## Al₃Pd₄Y (R3̄m, no. 166), neutral Pd on the Y site (Pd_Y), 32-atom cell, from the pure elements
DFT (PBEsol) results
formation energy: 2.12 eV

## Ta2Nb5Pd (I4/mmm), neutral Ta-on-Pd antisite, 32-atom cell, from the pure elements
hybrid DFT (HSE06) results
remark: doubtful: it includes the strain energy of another functional's geometry
formation energy: 0.41 eV

## Ni₅Ru₂Ge₂Si₂ (P3m1, no. 156), neutral missing Ni atom (v_Ni) (next to 3 Ge, 5 Ni, 3 Ru and 3 Si), 33-atom cell, from the pure elements
hybrid DFT (HSE06) results
remark: doubtful: it includes the strain energy of another functional's geometry
formation energy: 1.40 eV

## magnesium iron hexahydride (Fm3̄m, no. 225), neutral missing Mg atom (v_Mg), 36-atom cell, from the pure elements
MACE-MPA-0 (machine-learned potential) results
formation energy: 3.09 eV

## W₂La₃N₆ (I4/mmm, no. 139), neutral missing La atom (v_La) (9-fold site), 33-atom cell, from the pure elements
DFT (r2SCAN) results
formation energy: 3.62 eV

## Al₄NiPtRh₂ (R3̄m, no. 166), neutral Pt on the Al site (Pt_Al) (next to 6 Al, 1 Ni, 3 Pt and 4 Rh), 32-atom cell, from the pure elements
SevenNet-0 (machine-learned potential) results
formation energy: 0.96 eV

## SnIn₃Cu₈ (Cm, no. 8), neutral missing In atom (v_In) (next to 12 Cu and 4 In), 36-atom cell, from the pure elements
SG4 results
remark: doubtful: it includes the strain energy of another functional's geometry
formation energy: 1.03 eV

## ZrAuGa2 (P4/mmm), neutral Au vacancy, 32-atom cell, from the pure elements
DFT (PBEsol) results
formation energy: 1.62 eV